According to r²SCAN+rVV10, Ni3PdIn4 (space group P-6m2) has a modulus of rigidity of 55 GPa and a Young's modulus (Y) of 144 GPa.